monoclinic ZrO2(-111) ALD starting surface with 4.5 bridging hydroxyls (OH) per nm², reaction (O)2Zr(NMe2)2* + H2O → (O)2Zr(NMe2)(OH)* + HNMe2 (co-reactant's ligand exchange; following O-H* + Zr(NMe2)4 → O-Zr(NMe2)3* + HNMe2 and then O-H* + O-Zr(NMe2)3* → (O)2Zr(NMe2)2* + HNMe2; the grafted Zr is bonded to four O of the surface), 1.33 nm² supercell by r2SCAN+rVV10 => length of the new Zr-O bond in the product 2.12 Å, length of the new H-O bond in the product 0.96 Å